Within DD-r2SCAN, S on As's site next to a vacancy of Ga in CuAu-I ordered InGaAs2 (space group P-4m2) (an ordered alloy, in its lowest form at each charge) (remark: not checked against measurements) is found to have a (0/−1) acceptor level above the valence band of 0.06 eV, a pressure coefficient of the (0/-1) charge transition level with respect to the valence band edge of -20 meV/GPa and a rate of change with pressure of EC − ET for the (0/-1) level of 120 meV/GPa.
Within PBEsol on HSE06 geometries, a complex of beryllium replacing gallium and phosphorus replacing nitrogen (Be_Ga–P_N) in GaN (charge 0, spin 1/2, about Cs symmetry) is found to have a net spin magnetization summed over all Be sites of 0.06 electrons, a net spin magnetization summed over all Ga sites of 0.07 electrons, a net spin magnetization summed over all N sites of 0.50 electrons and a net spin magnetization summed over all P sites of 0.38 electrons.
the transition state of the gas-phase oxidative addition WCp2 + PH3 → WH(PH2)Cp2 (triplet path) was studied in ωB97X-D3(BJ), where its d(P–H) of the breaking bond equals 1.47 Å, its MBO of the breaking P–H bond equals 0.80, its forming W–P bond length equals 2.42 Å, its Mayer bond index for the forming W-P bond equals 0.72, its forming W–H bond length equals 2.28 Å and its Mayer bond index for the forming W-H bond equals 0.16.
Within r²SCAN, an extra La atom in amorphous Mo2C (relaxed from the largest voids, mean over sites) (remark: this method missed its lab check; a learned potential made the glass; a lower path may be missing; single hops understate the barrier to diffusion) is found to have a migration barrier of the lowest-energy single hop, relative to its starting site of 2.65 eV and a transition-state solution energy for the easiest hop, relative to bulk lanthanum of 4.25 eV.
Within transition-state theory on HSE06//r2SCAN+rVV10 with r2SCAN+rVV10's prefactor, a single V adatom on one-layer MoTe2 (remark: the same calculation in r2SCAN+rVV10 missed its lab check on barriers) is found to have a hopping rate per path in the easiest direction at 25 °C of 1.2e+08 s⁻¹, a hopping rate per path in the easiest direction at 100 °C of 1.2e+09 s⁻¹, a hopping rate per path in the easiest direction at 250 °C of 1.6e+10 s⁻¹ and a hopping rate per path in the easiest direction at 400 °C of 6.9e+10 s⁻¹.
Ru (space group Fm-3m) (under a constant hydrostatic pressure of 4 GPa, in tension along [111], other stresses relaxed, stress and strain counted from the hydrostatic state) was studied in r²SCAN (remark: not checked against measurements; approximate; only a few wavevectors were tested), where its true stress at the onset of the first instability (soft phonon mode) equals 21.5 GPa and its engineering strain at which the crystal first becomes unstable in tension equals 3.8 %.
Sodium replacing zinc (Na_Zn) in zinc-blende ZnS (space group F-43m) (charge -1) was studied in r²SCAN, where its 4-atom average of the S net atomic charge (Bader) at 2.6 Å from the defect center equals -1.02 e and its 12-atom average of the Zn net atomic charge (Bader) at 3.8 Å from the defect center equals 0.94 e.
Within G0W0@ωB97X-D3(BJ)//ωB97X-D3(BJ), gaseous Ni(EtCp)F (name: (ethylcyclopentadienyl)fluoronickel) (remark: not checked against measurements) is found to have an electron binding energy of occupied level 31, numbered downward from the highest with degenerate levels taken together of 14.9 eV, an electron binding energy of occupied level 32, numbered downward from the highest with degenerate levels taken together of 15.0 eV, an electron binding energy of occupied level 33, numbered downward from the highest with degenerate levels taken together of 15.7 eV, an electron binding energy of occupied level 34, numbered downward from the highest with degenerate levels taken together of 15.7 eV, an electron binding energy of occupied level 35, numbered downward from the highest with degenerate levels taken together of 17.3 eV and an electron binding energy of occupied level 36, numbered downward from the highest with degenerate levels taken together of 18.4 eV.
Within transition-state theory on r2SCAN+rVV10, a single Ge adatom on bare wurtzite ZnO(10-10) (remark: this method missed its lab check on barriers; a lower site may have been missed; the adatom is metastable, as it's lower once it enters or rearranges the surface) is found to have an adatom hop rate per path along the second-easiest diffusion direction at 25 °C of 2.4e-10 s⁻¹, an adatom hop rate per path along the second-easiest diffusion direction at 100 °C of 6e-06 s⁻¹, an adatom hop rate per path along the second-easiest diffusion direction at 250 °C of 0.63 s⁻¹ and an adatom hop rate per path along the second-easiest diffusion direction at 400 °C of 380 s⁻¹.
Within r²SCAN, calcium diffusing by the vacancy mechanism in NbSi2 (space group P6_222) (on Si's site, paired with a vacancy of Si, rich limits set by the pure elements or spontaneous vacancies, ignoring other compounds) (remark: this method missed its lab check; diffusion in real samples may be far faster) is found to have an activation energy of diffusion with equilibrium vacancies, Nb-rich of 2.03 eV and an activation energy of diffusion with equilibrium vacancies, Si-rich of 2.84 eV.
Within RPBE, an isolated Nb adatom at a close-packed step edge of Cu(100) (remark: the same calculation in r2SCAN+rVV10 missed its lab check on metal adatoms; the adatom is metastable, as it's lower once it enters or rearranges the surface; functionals disagree on its spin) is found to have an adsorption energy at the step foot, relative to the free atom (negative = bound) of -3.916 eV.
a single aluminum atom on the (100) face of tantalum was studied in r2SCAN+rVV10 (remark: this method missed its lab check on barriers), where its activation energy for adatom hopping along the easiest direction equals 1.439 eV and its activation energy for adatom exchange with a surface atom equals 1.921 eV.
An O atom (bonded to 3 In at 2.13 to 2.18 Å) in amorphous In-Zn oxide (In:Zn = 2:1) (defect-free, quenched sample 3) was studied in LAK on r2SCAN geometries (remark: such values missed their lab check; a learned potential made the glass), where its oxygen-17 quadrupolar coupling C_Q equals 3.17 MHz.
a Si dangling bond with N, N, O back bonds plus an extra CH3, near the interface of Si4O5N2 and Si(001) (1.9 Å into the amorphous Si4O5N2 from interface 1) was studied in HISS (remark: one site in one model; the site was built around H, so may be tight; a lower structure may be missing; not checked against measurements), where its passivation reaction energy (negative if exothermic) exchanging atoms with graphite and H2 molecules (Fermi level at mid-gap of Si) equals -2.09 eV and its reaction energy for passivation by CH4 with release of 1/2 H2 (EF at Si mid-gap, negative = exothermic) equals -0.64 eV.
Within BEEF-vdW on rev-vdW-DF2 geometries, an ordered monolayer of the phosphonic acid C12H27O3P (R-PO(OH)2 → RPO3H* + H*, R = dodecyl, H* on a surface anion) on uncovered β-Ga2O3 (010) surface (2.91 molecules per nm², 2 per cell) (remark: not checked against measurements; the uncoated surface has a lower, rebuilt form; protons moved, so the layer isn't quite the equation's product; includes a rearrangement of the surface) is found to have an energy change per molecule on reaction of the gas with the uncoated surface (negative if energy is released) of -3.95 eV.
The reaction Si-O + H2S → Si-SH + H-O of one molecule with one Si-O bond in borophosphosilicate glass with three B and two P to 14 Si (modelled as Si28B6P4O75) (at one 1.62 Å bond picked for a low transition state, with the attacked Si bonded to 4 O, and the leaving O to 2 Si at an angle of 144° to the bond) was studied in r2SCAN+rVV10 (remark: this method missed its lab check on reaction energies; the glass is a bond-switching model), where its G(products) − G(reactants) at 25 °C with each gas at 1 bar equals 1.13 eV, its G(products) − G(reactants) at 400 °C with each gas at 1 bar equals 1.72 eV and its G(products) − G(reactants) at 900 °C with each gas at 1 bar equals 2.45 eV.
interstitial oxygen near the interface between amorphous Al2O3 and the underlying amorphous In3GaZn2O8 (5.0 Å into the amorphous Al2O3 from interface 2, bonded to 2 Al + 1 O at charge 0, bonded to 3 Al at charge -2) was studied in r²SCAN (remark: one site in one model; shallow levels aren't counted; its depth differs with its charge), where its equilibrium trap charge state with EF at Ev of a-In3GaZn2O8 equals 0.00 e and its equilibrium charge state at EF = EC in a-In3GaZn2O8 equals -2 e.
Within RPBE, diffusion of the pair of substitutional Cl and a vacancy on Si sites along the coincidence interface of tetragonal MoSi2(110) with Si-terminated 3C-SiC(111) (matched at 4:9 surface cells, rotated by 0.1°, SiC strained by -2% and -2.3%) (remark: the same calculation in r2SCAN missed its lab check; an idealized interface) is found to have a defect segregation energy, E_seg, from the MoSi2 bulk to the boundary (negative for attraction) of -2.91 eV.
Within HSE06 + one-dimensional multiphonon theory, a complex of aluminum replacing silicon and tin replacing silicon (Al_Si–Sn_Si) in α-quartz SiO2 (space group P3_221) (net spin 1 μB at charge 0 and 0 μB at charge -1) (remark: the pair isn't bound at some charges; from an extrapolated curve; near or past the s-wave limit, so it only shows fast capture; depends on where the coupling is taken; such values missed their lab check badly, and real capture can be far faster) is found to have a hole trapping cross-section at 300 K, direct multiphonon mechanism, trap charge -1 before capture of 3.3e-13 cm², a hole trapping cross-section at 150 K, direct multiphonon mechanism, trap charge -1 before capture of 5.4e-13 cm², a hole trapping cross-section at 450 K, direct multiphonon mechanism, trap charge -1 before capture of 2.8e-13 cm², a direct multiphonon rate coefficient for hole capture at T = 300 K into the defect with initial charge q = -1 of 1.9e-06 cm³/s and an Ea(σp) near 300 K, q = -1 before capture of -0.01 eV.
Chromium replacing aluminum (Cr_Al) in AlMo3 (space group Pm-3n) was studied in optB86b-vdW on r2SCAN geometries (remark: not checked against measurements), where its heat of solution of chromium (references: bulk Cr and bulk Al) equals 1.75 eV.
A complex of fluorine replacing oxygen and nitrogen replacing oxygen (F_O–N_O) in polar orthorhombic HfO2 (space group Pca2_1) (charge -1, spin 1/2, on the O site with 3 Hf at a mean 2.10 Å and the O site with 4 Hf at a mean 2.18 Å, about C1 symmetry, nucleus: Hf with 7 O at 2.06 to 2.25 Å, 3.15 Å from the atom with the most spin) was studied in HSE06 (remark: hardly checked against measurements for such a metal; this charge is never the stable one; the electron may be partly the host's own; the orbital term is left out, and may be large; the isotropic part lacks core polarization), where its smallest-magnitude principal value of the ¹⁷⁷Hf hyperfine tensor equals -11.5 MHz, its ¹⁷⁷Hf HFC principal value Aii (second largest in magnitude) equals 11.6 MHz and its hafnium-177 hyperfine interaction tensor eigenvalue farthest from zero equals -16.3 MHz.
a perovskite BaTiO3/CaTiO3 (111) superlattice (3 and 1 cation planes in turn, stress-free, space group P1, pseudocubic axes a ≤ b ≤ c) was studied in PBEsol on r2SCAN+rVV10 geometries (remark: not checked against measurements), where its a-axis Born effective charge averaged over the Ti atoms equals 6.83 e, its ⟨Z*bb⟩ of Ti equals 6.77 e, its mean titanium Born dynamical charge along c equals 5.50 e, its a-axis Born effective charge averaged over the O atoms equals -3.17 e, its ⟨Z*bb⟩ of O equals -3.15 e and its mean oxygen Born dynamical charge along c equals -2.76 e.
interstitial C near the SiO2/4H-SiC interfaces on both polar faces (model 3) (0.9 Å into the amorphous SiO2 from interface 1, the Si face, (0001), of 4H-SiC against SiO2, bonded to 1 C + 1 H at charge +2, bonded to 1 C + 1 H + 1 Si at charge -2) was studied in HSE06 (remark: one site in one model; the defect moves or rebonds away from this site), where its net spin moment of the cell at charge -1 equals 1 Bohr magnetons, its shortest bond length of the C atom, to H, charge state -1 equals 1.080 Å, its IAO charge of the C atom, charge state -1 equals -0.45 e and its maximum on-site spin moment from Hirshfeld partitioning, on C, charge state -1 equals 0.48 Bohr magnetons.
Within RPBE//rev-vdW-DF2, CH3CHOH adsorbed at Ir(111) with 2.5 nm⁻² of pre-adsorbed Me-amd (1.61 nm² cell, Me-amd: N,N'-dimethylacetamidinate) (remark: the same calculation in rev-vdW-DF2 missed its lab check on clean surfaces) is found to have a formation energy relative to CH4(g), H2O(g) and H2(g) of 2.87 eV.
Within LAK on r2SCAN geometries, a Ga atom (bonded to 5 O; 2.77 Å from the defect) at an O vacancy with one H 4.1 Å away (charge +1; as H on metal; the missing O was bonded to 3 Ga; the metals nearest to the vacant site are Ga at 2.2 Å, Ga at 2.6 Å, Ga at 2.9 Å, Ga at 3.1 Å and Ga at 3.1 Å) in amorphous In-Ga mixed oxide with a molar In-to-Ga ratio of 1:5 (remark: such values missed their lab check; a learned potential made the glass; the sign means little, as η is near 1) is found to have a ⁷¹Ga C_Q of -15.3 MHz.
Within r²SCAN, a Zn atom (bonded to 5 O; 3.67 Å from the defect) at an O vacancy (charge 0; the missing O was bonded to 1 Ga and 2 Zn; nearest metals Ga at 1.5 Å, Zn at 1.7 Å, Zn at 2.2 Å, Zn at 3.1 Å and Zn at 3.2 Å) in amorphous In-Ga-Zn oxide (In:Ga:Zn = 1:1:4) (remark: such values missed their lab check; a learned potential made the glass) is found to have a nuclear quadrupole coupling constant C_Q of ⁶⁷Zn of -21.1 MHz and an EFG asymmetry parameter η of 0.67.
the reaction WCl5* → WCl4* + Cl* on Si-terminated tetragonal WSi2(112) precovered with 3.2 N(CH3)2 per nm² (1.24 nm² cell) was studied in harmonic transition-state theory on rev-vdW-DF2 (remark: this method missed its lab check on clean surfaces' barriers; only an estimate, as no saddle converged; may be too fast, as any rise to the separated fragments isn't counted), where its log10 of the forward rate coefficient in s⁻¹ at 200 °C equals 10.8, its log10 of the forward rate coefficient in s⁻¹ at 300 °C equals 11.1, its log10 of the forward rate coefficient in s⁻¹ at 400 °C equals 11.2 and its log10(reaction probability per collision from the gas) at 300 °C, site blocking by the layer ignored equals 0.0.
Within optB88-vdW//rev-vdW-DF2, SiH4* + I* → SiH3* + HI* on ScSi(010) (axes c < a < b) with mixed Sc/Si termination (remark: not checked against measurements) is found to have a reaction energy relative to isolated adsorbed species, without coadsorbate interactions of 2.20 eV.
Ge–Si bond scission in aqueous Ge(SiH3)2(OH)-SiH3, a molecular model of SiGe, by H2O with the aid of NH3 (3 further explicit waters, etchant at 1 mol/L, associative path) was studied in ωB97M-V/SMD//B3LYP-D4 (remark: this method missed its lab check; ωB97M-V's barriers for Ge and SiGe are far above those from measured etch rates), where its Gibbs energy of activation at 25 °C taken as the largest increase from the reactants or any preceding minimum equals 126.1 kJ mol⁻¹, its log10 of the Eyring rate constant per bond (s⁻¹) at 25 °C and 1 M etchant equals -9.3 and its log k2 (Eyring, per bond, k2 in M⁻¹ s⁻¹, 25 °C, infinite dilution) equals -9.3.
the gas-phase dissociative ionization e⁻ + IrCp(CO) → Ir(CO) + Cp⁺ + 2 e⁻ was studied in CCSD(T)//ωB97X-D3(BJ) (remark: not checked against measurements; a ground state's spin is unsure), where its thermochemical threshold at 0 K equals 11.58 eV.
Ar bound to the Si vacancy in CoSi2 (space group Fm-3m) (Ar next to 4 Co and 6 Si) was studied in r²SCAN (remark: not checked against measurements), where its Eb of interstitial Ar to the vacancy (no ZPE, Eb > 0 for attraction) equals 2.14 eV and its interstitial Ar–vacancy binding energy including zero-point energy (positive = attractive) equals 2.14 eV.
A complex of germanium replacing zirconium and hafnium replacing zirconium (Ge_Zr–Hf_Zr) in monoclinic ZrO2 (charge 0, atom: Hf with 7 O at 2.04 to 2.24 Å, part of the defect) was studied in r2SCAN ΔSCF (remark: such values missed their lab check, which had only other elements; the frozen core may make Hf's shifts 10 to 20% too large), where its Hf 4f XPS chemical shift vs. Hf on the Zr site (q = 0) equals -0.04 eV, its Hf 4f BE shift due to initial-state effects, relative to the Hf-on-Zr defect at q = 0 equals -0.04 eV and its final-state screening term in ΔEB(Hf 4f) relative to Hf_Zr(q = 0) equals 0.00 eV.